Computed values

Q: What does r²SCAN give for LaMgPd2Al (space group P4/nmm)?
A: The volume is 21 Å³/atom.